initially bare monoclinic HfO2(-111), then modified (O replaced by 2 Cl: 0.8 per nm²), recoil ejection of Cl from the surface, kick along the outward normal to the Cl atom, which has 2 Cl-Hf bonds to the surface and lies 0.20 Å below the highest atom, 1.31 nm² cell at 0 K by r²SCAN molecular dynamics (remark: not checked against measurements) => outward kinetic energy left to the Cl once it has escaped (estimated after a recoil of 8.265 eV) 1.99 eV
the gas-phase dissociation Mo(NtBu)2(NMe2)⁺ → Mo(NtBu)(NMe2)⁺ + NtBu by ωB97M-V//ωB97X-D3(BJ) (remark: not checked against measurements; a ground state's spin is unsure) => dissociation energy at 0 K 4.54 eV
rutile GeO2 (P42/mnm), C on Ge's site by DD-RSH-CAM (remark: this charge state isn't settled) => distance from the C atom to its nearest neighbour, O (charge +4) 1.28 Å, displacement of the C atom from the lattice site (charge +4) 1.03 Å, distance from the C atom to its nearest neighbour, O (charge +1) 1.28 Å, displacement of the C atom from the lattice site (charge +1) 1.09 Å, distance from the C atom to its nearest neighbour, O (charge 0) 1.27 Å, displacement of the C atom from the lattice site (charge 0) 1.08 Å
an isolated pair of neutral Ar and Sb atoms, lowest electronic state found, head-on collision, by centre-of-mass energy by scalar-relativistic Hartree-Fock (remark: not checked against measurements) => distance of closest approach (at 1 eV) 2.789 Å, distance of closest approach (at 3 eV) 2.341 Å, distance of closest approach (at 10 eV) 1.808 Å, distance of closest approach (at 30 eV) 1.477 Å, distance of closest approach (at 100 eV) 1.140 Å, distance of closest approach (at 300 eV) 0.847 Å
Ta2N (P-31m), interstitial Li by optB86b-vdW on r²SCAN geometries (remark: not checked against measurements) => solution energy (against bulk Li) 3.99 eV
sphalerite-structure GaN:(Sr,Ti) with 12.5 at.% Sr and 12.5 at.% Ti relative to all cations, stress-free, one quasi-random Ga36Sr6Ti6N48 cell by HSE06 on r²SCAN+rVV10 geometries (remark: not checked against measurements; sensitive to the k-mesh or electronic state) => energy relative to the wurtzite phase 28.6 meV per formula unit
Ca and Si co-doped wurtzite GaN (25% and 25% of cation sites, respectively), stress-free, one quasi-random Ga24Ca12Si12N48 cell by HSE (remark: not checked against measurements) => static permittivity perpendicular to c (at fixed strain) 10.63, static permittivity along c (at fixed strain) 11.60
layer of adsorbed CN on Ni/Si-terminated NiSi(010) (lattice parameters b < a < c), 1.16 nm² cell by rev-vdW-DF2 => work function (7.8 per nm²) 6.62 eV, mean Bader charge per adsorbate (7.8 per nm²) -0.81 e
ZrCp(NMe2)3 adsorbed on Ru(0001), with a full layer of H in fcc hollows, coverage 0.99 per nm², intact by r²SCAN+rVV10 (remark: at best metastable, as a reacted form is lower in r2SCAN+rVV10) => net Bader charge on the adsorbate 0.11 e, work function change on adsorption -0.76 eV
MgO (Fm-3m, No. 225), Mg-site Ge (GeMg), with the pure elements as reservoirs by rev-vdW-DF2 with HSE06 band edges (remark: not checked against measurements) => formation energy with Fermi level in mid gap 4.43 eV, most stable charge with Fermi level in mid gap 2 e
Al (Fm-3m, No. 225), O_{i} diffusion by r²SCAN+rVV10 + harmonic transition-state theory on rescaled r²SCAN geometries and vibrations (remark: the same calculation in r2SCAN missed its lab check on diffusivities) => log10 of the diffusivity in m²/s (100 °C) -23.0, log10 of the diffusivity in m²/s (400 °C) -15.4, log10 of the diffusivity in m²/s (800 °C) -11.9, activation energy of diffusion (Arrhenius slope at 400 °C) 1.27 eV, log10 of the diffusion prefactor D0 in m²/s (400 °C) -5.9
B at the Σ3 (111)[1-10] symmetric tilt grain boundary in fcc Ir, most stable site, one solute atom per 0.77 nm² by r²SCAN => shortest B-Ir distance from the solute 2.05 Å, Bader charge of the B solute 0.39 e, Voronoi volume of the B solute 8.6 Å³
a-In–Ga–Zn–O with cation ratio In:Ga:Zn = 1:1:4, In atom (bonded to 5 O; 3.80 Å from the defect) at an O vacancy holding one H (charge -1; as H on metal; the missing O was bonded to 1 In and 3 Zn; nearest metals Ga at 1.5 Å, In at 1.8 Å, Zn at 2.5 Å, Zn at 2.6 Å and Zn at 3.3 Å) by HSE06 on r²SCAN geometries (remark: such values missed their lab check, which had only other elements; a learned potential made the glass; metals trap two of the electrons, and in HSE06 such forms are almost never as stable as charge +1) => quadrupole coupling C_Q of ¹¹⁵In -55 MHz
oxygen vacancy in amorphous mixed In–Zn oxide, metal ratio In:Zn = 1:1 by HSE06 (relaxed in HSE06) (remark: a learned potential made the glass; not checked against measurements) => standard deviation over sites of the lowest single-hop barrier (charge +2, the vacancy moves) 0.39 eV
amorphous hydrogenated silicon carbonitride (a-SiCN:H) containing 21 at.% hydrogen (Si46N32C26H28 model), reaction Si-H + NH3 → Si-NH2 + H2 of one molecule with one Si-H bond, at one 1.49 Å bond picked for a low transition state, with the attacked Si bonded to 1 H and 3 C, and the leaving H to 1 Si, with the molecule beside it, before it reacts by r²SCAN+rVV10 (remark: the glass is a bond-switching model) => distance from the attacked Si to the leaving H 1.48 Å, distance from the attacked Si to the molecule's N 3.75 Å, distance from the molecule's N to the transferred H 1.02 Å, distance from the leaving H to the transferred H 2.34 Å
a-In–Ga–Zn–O with cation ratio In:Ga:Zn = 3:1:2, O atom (bonded to 1 In, 1 Ga and 1 Zn; 3.18 Å from the defect) at an O vacancy (charge 0; the missing O was bonded to 1 In, 1 Ga and 2 Zn; nearest metals Ga at 1.7 Å, Zn at 1.8 Å, Zn at 1.9 Å, In at 2.6 Å and Ga at 3.3 Å) by r²SCAN (remark: such values missed their lab check; a learned potential made the glass) => quadrupole coupling C_Q of ¹⁷O 4.43 MHz, field-gradient asymmetry η 0.53
α-quartz O2Si (P3221, No. 154), Si-site Os (OsSi), net spin 1 μB at charge +1 and 0 μB at charge 0 by r²SCAN (remark: the spin is unsure; from an extrapolated curve; such barriers missed their lab check, and real ones can be far lower) => classical capture barrier from the configuration-coordinate curves (hole capture at charge 0) 0.63 eV
F-covered amorphous Al2O3 (7.2 F atoms/nm²), reaction Al* + 3 F* + 3 SiH4(g) → Al vacancy + AlH3(g) + 3 SiH3F(g) at a top Al atom (originally bonded to 2 O and 2 F), 1.11 nm² cell by HSE06-D3(BJ)//r²SCAN+rVV10 (remark: r2SCAN+rVV10 missed its lab check on which materials etch; one patch of a glass that a learned potential made; the surface is metastable, as it has a lower form) => overall reaction energy per atom removed 5.03 eV
phosphosilicate glass (PSG) with P:Si = 1:8 (Si32P4O74 model), reaction P=O + HF → P(F)-OH of one molecule with one P=O bond, at one 1.46 Å bond picked as typical, with the attacked P bonded to 4 O, and the double bond's O to 1 P by rev-vdW-DF2 on r²SCAN+rVV10 geometries (remark: the same calculation in r2SCAN+rVV10 missed its lab check on reaction energies; the glass is a bond-switching model) => reaction energy (from the free gas and the empty glass, negative if favourable) 0.02 eV
the gas-phase dissociation MoOFCl → MoOF + Cl by ωB97M-V//ωB97X-D3(BJ) (remark: not checked against measurements) => bond dissociation energy at 0 K 4.37 eV
amorphous In-Ga-Zn oxide (In:Ga:Zn = 1:3:6), Ga atom (bonded to 4 O; 2.62 Å from the defect) at interstitial H (charge +1; as a hydroxyl; nearest metals Ga at 2.4 Å, Zn at 2.4 Å, Ga at 2.6 Å, In at 2.9 Å and Ga at 3.1 Å) by LAK on r²SCAN geometries (remark: such values missed their lab check; a learned potential made the glass) => quadrupole coupling C_Q of ⁷¹Ga -16.2 MHz
AlRu (Pm-3m, No. 221), He_{i} diffusion by RPBE on rescaled r²SCAN geometries (remark: not checked against measurements; the barrier differs much at the rougher settings that chose the path) => migration barrier for diffusion in three dimensions (without zero-point energy) 0.38 eV, migration barrier for diffusion in three dimensions (with zero-point energy from r2SCAN) 0.38 eV
OH⁻-induced splitting of Si(OH)2F-OSi(OH)3 (SiO2 model cluster) at its Si–O bond under aqueous conditions, 2 further explicit waters, etchant at 1 mol/L, an alternative to the lowest path found, associative path by ωB97M-V/SMD//B3LYP-D4 (remark: this method missed its lab check) => Gibbs energy barrier at 25 °C (largest rise from the reactants or any minimum reached first) 42.1 kJ/mol
HgTl (Pm-3m, No. 221) by RPBE + Boltzmann transport with electron-phonon scattering (remark: the same calculation in r2SCAN missed its lab check; the mean free path is too short for Boltzmann transport to be reliable; the phonons aren't converged) => phonon-limited resistivity at 295 K 68.3 μΩ cm, electron mean free path at 295 K, as ρλ over the phonon-limited resistivity 1.48 nm
C (Fd-3m, No. 227), in biaxial tension in (110), equal strains in the plane, free along its normal by r²SCAN => volume change (at 0.8% biaxial strain) 1.5 %, volume change (at 2% biaxial strain) 3.8 %, volume change (at 4% biaxial strain) 7.8 %, volume change (at 6% biaxial strain) 11.8 %, volume change (at 8% biaxial strain) 16.0 %, volume change (at 10% biaxial strain) 20.2 %
reaction MoI⁺(g) → Mo⁺(g) + I(g) by ωB97M-V//ωB97X-D3(BJ) (remark: not checked against measurements; includes a large, rough spin-orbit shift) => dissociation energy at 0 K 1.64 eV
a 6-atom Cu cluster on bare InP(110), lowest form found, unreacted with the surface by GGA-PBEsol (remark: the same calculation in r2SCAN+rVV10 missed its lab check; an atom lies within the surface; may include a change of the surface itself; includes the cost of raising sunken adatoms to the surface; rests on an intact structure that is metastable against reacting with the surface) => binding energy per atom against isolated adatoms (positive if bound) 0.47 eV, energy to detach one atom as an isolated adatom 0.52 eV
gaseous CF2⁺, doublet, cation of: difluorocarbene by ωB97X-D3(BJ) => C-F distance (center to ligand) 1.220 Å, F-C-F angle 125 degrees
gas-phase dissociative electron attachment e⁻ + dmae → CH2NMe2⁻ + HCHO, parent molecule: 2-dimethylaminoethoxyl radical by PBE0-D3(BJ)//ωB97X-D3(BJ) (remark: not checked against measurements) => thermochemical threshold energy at 0 K 0.84 eV
B4 GaN with 2.08% cation deficiency and 2.08% nitrogen deficiency in the form of charge-compensating vacancies, stress-free, Ga47N47 cell by GGA-PBEsol (remark: the same calculation in r2SCAN+rVV10 missed its lab check; the gap is narrow, which makes responses unsure) => optical permittivity perpendicular to c 6.28, optical permittivity along c 6.27
isolated neutral K–Pb atom pair, lowest electronic state found, spin-unrestricted by scalar-relativistic Hartree-Fock (remark: unlike r2SCAN's) => net number of unpaired spins (0.45 Å apart) 3, net number of unpaired spins (2 Å apart) 3
vacuum-separated Hf0.5Zr0.5O2 (001) slab containing 6 cation layers and constructed from the monoclinic structure (space group P21/c), Hf and Zr in alternate planes, with 3 H2O taken up on each face per 27 Å² cell by r²SCAN+rVV10 (remark: not checked against measurements; some molecules are loosely bound and turn easily; sensitive to the arrangement of H) => mean bond length of O bound to 3 cations (at the face with the higher vacuum level) 2.08 Å, mean Bader charge of O bound to 3 cations (at the face with the higher vacuum level) -1.29 e, mean bond length of OH bound to 1 cation (at the face with the higher vacuum level) 2.15 Å, mean Bader charge of OH bound to 1 cation (at the face with the higher vacuum level) -0.70 e, mean bond length of OH bound to 2 cations (at the face with the higher vacuum level) 2.15 Å, mean Bader charge of OH bound to 2 cations (at the face with the higher vacuum level) -0.68 e